Computed values

Compound & Space group & Case & Theory & Result \\
\hline
CdZn4Se4Te & R3m & - & PET-OMat-S (machine-learned potential) & polycrystalline shear modulus in the Voigt-Reuss-Hill approximation 20.17 GPa; E$_{VRH}$ 53.07 GPa; elastic stiffness c11 76.44 GPa; elastic stiffness c12 30.79 GPa; elastic stiffness c13 30.76 GPa; elastic stiffness c33 96.01 GPa \\
SrVAlS$_{4}$ & P4/nbm & - & GGA-PBEsol & polycrystalline shear modulus in the Voigt-Reuss-Hill approximation 16.24 GPa; E$_{VRH}$ 42.55 GPa; elastic stiffness c11 61.36 GPa; elastic stiffness c12 19.66 GPa; elastic stiffness c13 19.70 GPa; elastic stiffness c33 104.2 GPa \\
Pb$_{3}$MgSnSe$_{5}$ & R$\bar{3}$m & R$\bar{3}$m ordering, 33% unlike pairs & PET-OMat-S (machine-learned potential) & polycrystalline shear modulus in the Voigt-Reuss-Hill approximation 22.50 GPa; E$_{VRH}$ 58.19 GPa; maximum phonon frequency at Γ (simulation cell) 223.8 1/cm; ΔE vs. R3m order -0.184 meV atom⁻¹; Poisson's ratio ν$_{H}$ in the Hill approximation 0.293; longitudinal wave speed c$_{L}$ in a polycrystal 3.330 km/s \\
Ni$_{3}$Ge$_{4}$ & C2/m & - & MACE-MPA-0 (machine-learned potential) & polycrystalline shear modulus in the Voigt-Reuss-Hill approximation 53.56 GPa; E$_{VRH}$ 140.1 GPa; Poisson's ratio ν$_{H}$ in the Hill approximation 0.308; longitudinal wave speed c$_{L}$ in a polycrystal 5.038 km/s; v$_{t}$ (polycrystal) 2.653 km/s; θ$_{D}$ from elastic constants 361.8 K \\
V$_{2}$MoZrN$_{4}$ & P$\bar{6}$m2 & - & MACE-MPA-0 (machine-learned potential) & polycrystalline shear modulus in the Voigt-Reuss-Hill approximation 150.8 GPa; E$_{VRH}$ 396.0 GPa; elastic stiffness c11 535.9 GPa; elastic stiffness c12 226.2 GPa; elastic stiffness c13 256.9 GPa; elastic stiffness c33 645.7 GPa \\
ordered In$_{0.5}$Al$_{0.5}$Se & Cm & - & PET-OMAD-S (machine-learned potential) & polycrystalline shear modulus in the Voigt-Reuss-Hill approximation 14.64 GPa; E$_{VRH}$ 36.23 GPa; Poisson's ratio ν$_{H}$ in the Hill approximation 0.238; longitudinal wave speed c$_{L}$ in a polycrystal 2.965 km/s; v$_{t}$ (polycrystal) 1.739 km/s; θ$_{D}$ from elastic constants 194.5 K \\
ordered Cd$_{0.2}$Zn$_{0.8}$S$_{0.4}$Se$_{0.6}$ & Imm2 & - & Stillinger-Weber (force field) & polycrystalline shear modulus in the Voigt-Reuss-Hill approximation 33.57 GPa; E$_{VRH}$ 87.15 GPa; Poisson's ratio ν$_{H}$ in the Hill approximation 0.298; longitudinal wave speed c$_{L}$ in a polycrystal 4.853 km/s; v$_{t}$ (polycrystal) 2.603 km/s; θ$_{D}$ from elastic constants 306.0 K \\
Al3In3Se2S4 & P1 & - & PET-OMAD-S (machine-learned potential) & polycrystalline shear modulus in the Voigt-Reuss-Hill approximation 24.12 GPa; E$_{VRH}$ 58.77 GPa; Poisson's ratio ν$_{H}$ in the Hill approximation 0.218; longitudinal wave speed c$_{L}$ in a polycrystal 3.766 km/s; v$_{t}$ (polycrystal) 2.262 km/s; θ$_{D}$ from elastic constants 270.5 K \\
CoAs$_{2}$O$_{6}$ & P$\bar{3}$1m & - & r²SCAN & polycrystalline shear modulus in the Voigt-Reuss-Hill approximation 85.72 GPa; E$_{VRH}$ 220.8 GPa; elastic stiffness c11 393.5 GPa; elastic stiffness c12 175.1 GPa; elastic stiffness c13 78.98 GPa; elastic stiffness c33 216.3 GPa \\
InGa5P2As4 & P3m1 & - & MACE-MPA-0 (machine-learned potential) & polycrystalline shear modulus in the Voigt-Reuss-Hill approximation 32.32 GPa; E$_{VRH}$ 83.37 GPa; elastic stiffness c11 108.6 GPa; elastic stiffness c12 47.81 GPa; elastic stiffness c13 34.55 GPa; elastic stiffness c33 145.8 GPa \\
TlSnBi & R3m & - & PET-OMat-S (machine-learned potential) & polycrystalline shear modulus in the Voigt-Reuss-Hill approximation 9.63 GPa; E$_{VRH}$ 24.31 GPa; Poisson's ratio ν$_{H}$ in the Hill approximation 0.263; longitudinal wave speed c$_{L}$ in a polycrystal 1.923 km/s; v$_{t}$ (polycrystal) 1.091 km/s; θ$_{D}$ from elastic constants 109.0 K \\
In$_{3}$GaAl$_{3}$N$_{7}$ & R3m & - & PET-OMAD-S+D3(BJ) (machine-learned potential) & polycrystalline shear modulus in the Voigt-Reuss-Hill approximation 72.36 GPa; E$_{VRH}$ 189.7 GPa; elastic stiffness c11 277.3 GPa; elastic stiffness c12 110.8 GPa; elastic stiffness c13 95.06 GPa; elastic stiffness c33 352.8 GPa \\
BiInK$_{2}$I$_{6}$ & R3 & - & PET-MAD-S 1.6 (machine-learned potential) & polycrystalline shear modulus in the Voigt-Reuss-Hill approximation 3.86 GPa; E$_{VRH}$ 10.52 GPa; elastic stiffness c11 18.51 GPa; elastic stiffness c12 11.90 GPa; elastic stiffness c13 10.87 GPa; elastic stiffness c33 13.70 GPa \\
Ru$_{5}$CoPd$_{3}$Pt & Pmm2 & - & MACE-MPA-0 (machine-learned potential) & polycrystalline shear modulus in the Voigt-Reuss-Hill approximation 118.5 GPa; E$_{VRH}$ 305.9 GPa; Poisson's ratio ν$_{H}$ in the Hill approximation 0.291; longitudinal wave speed c$_{L}$ in a polycrystal 5.632 km/s; v$_{t}$ (polycrystal) 3.057 km/s; θ$_{D}$ from elastic constants 420.1 K \\
Nb$_{8}$Pd & Fmmm & - & GFN1-xTB (tight binding) & polycrystalline shear modulus in the Voigt-Reuss-Hill approximation 37.91 GPa; E$_{VRH}$ 100.9 GPa; Poisson's ratio ν$_{H}$ in the Hill approximation 0.331; longitudinal wave speed c$_{L}$ in a polycrystal 4.205 km/s; v$_{t}$ (polycrystal) 2.113 km/s; θ$_{D}$ from elastic constants 266.9 K \\
TiRhCoCu & F$\bar{4}$3m & - & MACE-MPA-0 (machine-learned potential) & polycrystalline shear modulus in the Voigt-Reuss-Hill approximation 45.91 GPa; E$_{VRH}$ 127.4 GPa; elastic stiffness c11 209.6 GPa; elastic stiffness c12 177.1 GPa; elastic stiffness c44 89.06 GPa; Poisson's ratio ν$_{H}$ in the Hill approximation 0.387 \\
SrAuIn & Pnma & - & SevenNet-l3i5 (machine-learned potential) & polycrystalline shear modulus in the Voigt-Reuss-Hill approximation 9.49 GPa; E$_{VRH}$ 26.54 GPa; Poisson's ratio ν$_{H}$ in the Hill approximation 0.398; longitudinal wave speed c$_{L}$ in a polycrystal 2.629 km/s; v$_{t}$ (polycrystal) 1.081 km/s; θ$_{D}$ from elastic constants 121.1 K \\
CaZnGe$_{2}$O$_{6}$ & R$\bar{3}$ & - & r²SCAN & polycrystalline shear modulus in the Voigt-Reuss-Hill approximation 62.01 GPa; E$_{VRH}$ 159.2 GPa; elastic stiffness c11 304.8 GPa; elastic stiffness c12 108.7 GPa; elastic stiffness c13 38.87 GPa \\
In$_{2}$Tl$_{2}$Al$_{3}$Sb$_{7}$ & R3m & - & PET-OMat-S (machine-learned potential) & polycrystalline shear modulus in the Voigt-Reuss-Hill approximation 18.32 GPa; E$_{VRH}$ 47.53 GPa; elastic stiffness c11 66.38 GPa; elastic stiffness c12 25.97 GPa; elastic stiffness c13 22.92 GPa; elastic stiffness c33 75.07 GPa \\
VPd$_{5}$Si & P4/mmm & - & PET-OMat-S (machine-learned potential) & polycrystalline shear modulus in the Voigt-Reuss-Hill approximation 68.49 GPa; E$_{VRH}$ 181.3 GPa; elastic stiffness c11 227.9 GPa; elastic stiffness c12 147.7 GPa; elastic stiffness c13 133.3 GPa; elastic stiffness c33 259.6 GPa \\
Pb2MgSi2O7 & P-421m & on the lattice of Ca2MgSi2O7 & GGA-PBEsol & polycrystalline shear modulus in the Voigt-Reuss-Hill approximation 40.53 GPa; E$_{VRH}$ 108.0 GPa; elastic stiffness c11 158.7 GPa; elastic stiffness c12 80.48 GPa; elastic stiffness c13 81.35 GPa \\
SnGe3Si6 & R3m & - & MACE-MPA-0 (machine-learned potential) & polycrystalline shear modulus in the Voigt-Reuss-Hill approximation 38.23 GPa; E$_{VRH}$ 97.86 GPa; elastic stiffness c11 128.2 GPa; elastic stiffness c12 45.75 GPa; elastic stiffness c13 42.35 GPa; elastic stiffness c33 150.1 GPa \\
SrRu$_{2}$S$_{6}$ & P$\bar{3}$1m & - & GGA-PBEsol & polycrystalline shear modulus in the Voigt-Reuss-Hill approximation 51.15 GPa; E$_{VRH}$ 131.1 GPa; elastic stiffness c11 185.3 GPa; elastic stiffness c12 101.9 GPa; elastic stiffness c13 58.82 GPa; elastic stiffness c33 126.4 GPa \\
CuYGeS₃ & P2₁/m, no. 11 & cell parameters taken from YCuSnS₃ & GGA-PBEsol & polycrystalline shear modulus in the Voigt-Reuss-Hill approximation 18.56 GPa; E$_{VRH}$ 47.87 GPa; Poisson's ratio ν$_{H}$ in the Hill approximation 0.290; longitudinal wave speed c$_{L}$ in a polycrystal 3.822 km/s; v$_{t}$ (polycrystal) 2.078 km/s \\